Formula; Symmetry; Case; Theory; Remark; Result; expt.
Sc3RhZn2; Cmmm; point defect Vac_Zn^0; r2SCAN meta-GGA; -; net moment change per monovacancy (ΔM_vac) 0.00 μB; -
Sc3SnO; P4/mbm; -; r2SCAN meta-GGA; -; bulk modulus B 103 GPa; -
ZrNi2Rh; Cmcm; -; r2SCAN meta-GGA; -; net magnetization 0.18 μB/atom; -
Hf15Ti16MnAl16; P-3m1; -; r2SCAN meta-GGA; -; "highest magnetic moment on any atom 3.80 μB; μ_0M_s 0.00 T; absolute spin polarisation at the Fermi level 0.00 %; energy gain of the FM state over the most stable alternative spin configuration -124 meV per magnetic atom"; -
Ti6Ga2N; P-3m1; -; r2SCAN meta-GGA; -; "mass density 5.50 g/cc; energy relative to competing phases 27 meV per atom; cohesive energy (E_coh) 5.07 eV per atom; total density of states (TDOS) at EF 0.40 per eV per atom"; -
Mg2Ge3O8; R-3m; -; a search for surface states (r2SCAN); -; surface band gap (semilocal DFT) 3.03 eV; -
AlGeTe3; P-31m; -; HSE06 with spin-orbit coupling where it matters, at 300 K; -; valence-band DOS effective mass md* from HSE06 0.74 mₑ; -
BaLa2O2; I4/mmm; no spin; r2SCAN meta-GGA; -; formation energy -2.41 eV per atom; -
TaReAs; Pnma; -; r2SCAN meta-GGA; -; "shear modulus μ 72 GPa; elastic modulus 196 GPa"; -
Mg4Ag3Sn; R-3m; (01-15) surface; r2SCAN meta-GGA; -; WF 3.89 eV; -
ErCuW2O8; P-1; -; HSE06 hybrid DFT; 4f levels left out; computed VBM–CBM gap 2.34 eV; -
Fe2Co3Ga; P-3m1; -; r2SCAN meta-GGA; -; bulk modulus B 208 GPa; -
Zr7Nb(P2O7)8; P-1; -; PBE0; -; computed VBM–CBM gap 2.94 eV; -
Fe2Si; P-3m1; -; r2SCAN meta-GGA; -; formation energy -0.21 eV per atom; Fe2Si (phase not stated): formation enthalpy -77.9 kJ/mol
CaHfS3; Pnma; -; r2SCAN meta-GGA; -; formation energy -2.04 eV per atom; -
Y(TeO3)F; P21/m; -; TASK; -; computed Eg^dir − Eg (TASK) 0.09 eV; -
BaMgCdSe3; Cmcm; -; r2SCAN+rVV10; -; "shear modulus μ 20 GPa; elastic modulus 52 GPa"; -
SrIn2S4; Pnma; -; r2SCAN+rVV10; -; bulk modulus B 75 GPa; -
Ba8CaZn7As8F8; I-4m2; -; DFT (PBEsol); -; net magnetization 0.00 μB/atom; -
SrCuF4; I4/mcm; -; HSE06, of the electrons alone, at long wavelengths; -; "refr. index 1.489; birefringence magnitude 0.023"; -
marcasite-type RuAs2; -; -; r2SCAN meta-GGA; -; electronic part of the relative permittivity at the r²SCAN level 19.58; -
SrCu11; I41/amd; -; r2SCAN meta-GGA; -; V/N 13.7 Å^3/atom; -
MgCd2Te3; Cc; -; GLLB-SC; -; computed difference between the direct and fundamental band gaps (GLLB-SC) 0.00 eV; -
BaCaVO(PO4)2; P21/c; -; r2SCAN+U (on a learned potential's structures, which DFT didn't relax again where its forces were small, with any size correction from that potential's own relaxations); here with no correction for the supercell's size; diffusion barrier of interstitial hydrogen along the most favourable path 0.748 eV; -
Nb2PdTe6; C2/m; -; vdW-DF-cx; -; net magnetization 0.00 μB/atom; -
CeScSi; I4/mmm; -; r2SCAN meta-GGA; -; "mass density 4.77 g/cc; energy relative to competing phases 4 meV per atom; cohesive energy (E_coh) 4.88 eV per atom; total density of states (TDOS) at EF 1.01 per eV per atom"; -
BaZn2(AsO4)2; P21/c; -; r2SCAN meta-GGA; -; "shear modulus μ 19 GPa; elastic modulus 51 GPa"; -
TiAu2; I4/mmm; -; r2SCAN meta-GGA; -; "mass density 14.49 g/cc; energy relative to competing phases 5 meV per atom; cohesive energy (E_coh) 4.33 eV per atom; total density of states (TDOS) at EF 0.41 per eV per atom"; -
Y6In3O; Cmc21; -; r2SCAN meta-GGA; -; "elongation of the Wulff shape 1.02; particle flatness (Wulff model) 1.06; Wulff-shape surface energy Σγ_hkl A_hkl/ΣA_hkl 1.002 J/m^2; E_f of a 5 nm nanoparticle -0.775 eV per atom; ECS sphericity 0.98"; -
Bi3SbSe6; R3m; -; HSE06 hybrid DFT; -; "computed direct gap Eg^dir 0.67 eV; computed Eg^SOC 0.10 eV"; -
ZrPt8; I4/mmm; interstitial B; r2SCAN meta-GGA; -; "E_bind (single B interstitial) 0.39 eV; volume occupied by a single inserted B atom 9.1 Å^3; total magnetic moment of the cell with one extra B atom relative to the pristine cell 0.00 μB"; -
Zn2SnGeN4; Pmn21; -; PET-OMat, on slabs that it relaxed and DFT didn't; -; "mean surface energy γ of the equilibrium morphology, with slab geometries optimised by an ML potential alone 1.31 J/m^2; A_hkl/A_total of the dominant {hkl} form in the Wulff construction (MLIP-only slab relaxation) 34 %; equilibrium morphology flatness (slabs optimized with a machine-learning force field alone) 1.58; elongation of the equilibrium crystal shape from slabs relaxed only with a machine-learning interatomic potential 1.09; sphericity Ψ of the Wulff construction from MLIP-relaxed slabs without DFT relaxation 0.88"; -